DFT results

HSE gives an O atom (bonded to 2 Ge at 1.74 to 1.75 Å with an angle of 135°; 2.6 Å from the defect's centre; 2.8 Å into the amorphous GeO2 from the interface) at an O vacancy (charge 0; 2.6 Å into the amorphous GeO2 from the interface) in a stack of GeO2 on Ge(001) (remark: one small model of the interface) an IAO partial charge on O in the ground state of -0.84 e.
r²SCAN+rVV10 predicts that polar orthorhombic (Pca21) Hf0.5Zr0.5O2 with Sc on 3.12% of the cation sites and F on 1.56% of the anion sites (stress-free, one quasi-random Zr16Hf15ScO63F cell, uniform polarization reversal through the tetragonal structure) has a transition-state cell volume normalised by the number of cation sites of 33.55 Å3 and a calculated band gap (at the transition state) of 4.82 eV.
PBEsol on r²SCAN geometries predicts that Zr migration by the vacancy mechanism in WSi2 (I4/mmm) (on W's site, paired with a vacancy of W, rich limits set by the pure elements or spontaneous vacancies, ignoring other compounds) (remark: the same calculation in r2SCAN missed its lab check; may not be converged with the cell's size; an upper bound; diffusion in real samples may be far faster) has a diffusion activation energy at the equilibrium vacancy concentration under W-rich conditions of 9.85 eV and a diffusion activation energy at the equilibrium vacancy concentration under Si-rich conditions of 8.51 eV.
rev-vdW-DF2//r²SCAN+rVV10 predicts that the reaction H(surface) + HI(g) → I(surface) + H2(g) on Si(110) with one H on every top Si atom after H→I exchange of 2.4 per nm² (1.25 nm² surface cell) (remark: r2SCAN+rVV10 missed its lab check on metals) has an integral reaction energy at this coverage, averaged from zero coverage of -0.88 eV and a coverage-averaged reaction energy, 0.8 nm⁻² → this coverage of -0.88 eV.
r²SCAN gives aluminum vacancy diffusion in Ru-Al compound Ru2Al3 (I4/mmm) (self-diffusion, chemical potentials bounded by the elemental phases or spontaneous vacancy formation, competing compounds not considered) (remark: this method missed its lab check; an upper bound; diffusion in real samples may be far faster) a diffusion activation energy at the equilibrium vacancy concentration under Ru-rich conditions of 2.90 eV and a diffusion activation energy at the equilibrium vacancy concentration under Al-rich conditions of 4.18 eV.
PBEsol on HSE06 geometries gives technetium replacing gallium in β-gallium oxide (C2/m, #12) (charge +1, spin 3/2, on the Ga site with 6 O at a mean 2.00 Å, about Cs symmetry, nucleus: Ga with 4 O at 1.82 to 1.86 Å, 3.38 Å from the atom with the most spin, mean of 2 alike, the lower in isotropic coupling's size of 2 such) (remark: the isotropic part lacks core polarization) a Fermi contact term for ⁶⁹Ga of 14.9 MHz and a dipolar hyperfine coupling T(⁶⁹Ga) (A∥ = A_iso + 2T) of 1.20 MHz.
r²SCAN+rVV10 predicts that a freestanding (101)-oriented HfO2 thin film 8 cation layers thick, cut from the ferroelectric orthorhombic Pca2_1 phase (polar c axis, 3 O adsorbed as peroxide per 36 Å² cell on each surface) (remark: not checked against measurements; the bare film is only metastable) has an IP − IP_bare (each from the bulk valence band edge and averaged over both faces) of 1.51 eV.
r²SCAN on HSE06 geometries predicts that S on O's site next to Zr on Si's site in alpha-quartz SiO2 (P3221) (charge +1, spin 1/2, about C1 symmetry, nucleus: Zr with 5 O at 1.90 to 2.57 Å and 1 S at 2.75 Å, part of the defect, 2.75 Å from the atom with the most spin) (remark: the isotropic part lacks core polarization; in a test radical the isotropic part was over 25% off the all-electron value) has an axial hyperfine parameter b of ⁹¹Zr (defined by A∥ = a + 2b) of 0.41 MHz.
HSE06-D3(BJ)//r²SCAN+rVV10 gives the reaction O-H* + ZnEt2 → O-ZnEt* + C2H6 (first ligand exchange) on beta-Si3N4 (0001) surface, 6.0 OH/nm² + 6.0 NH/nm² (1.50 nm² surface cell) (remark: r2SCAN+rVV10 missed its lab check on barriers) an activation energy from the adsorbed state of 0.79 eV, a transition-state energy relative to the separated reactants of 0.16 eV, a reverse barrier from the adsorbed products of 1.79 eV and an overall energy barrier including desorption (largest rise from any state to a later one) of 0.79 eV.
RPBE predicts that ordered Ir-for-Ru substitution (1 per 16 Ru sites) in Ru (P6_3/mmc) (charge-neutral Ru15Ir cell with P-6m2 symmetry, under [0001] uniaxial tensile stress, remaining stresses zero) (remark: not checked against measurements; earlier instabilities weren't tested; the pure host has one before its peak) has a tensile σ_ideal (first true-stress peak) of 39.1 GPa and an engineering tensile strain at peak stress of 11.2 %.
r²SCAN gives Au_Mg in rutile MgF2 (P4_2/mnm) (remark: the spin is unsure) a m_loc(Au), q = +1, PAW-sphere projection of 1.15 μB and a m_loc(Au), q = 0, PAW-sphere projection of 0.69 μB.
r²SCAN+rVV10 gives ZnO, layered hexagonal, buckling suppressed by constraint, Zr dopant on 4.17% and compensating V_cation on 4.17% of cation sites (cell and ions relaxed to zero stress, single Zn44Zr2O48 SQS cell) an effective coordination of Zn atoms of 4.3, a d_mean(Zn), bond length of 2.018 Å, an effective coordination of Zr atoms of 4.5, a d_mean(Zr), bond length of 2.017 Å, an effective coordination of O atoms of 4.2 and a d_mean(O), bond length of 2.019 Å.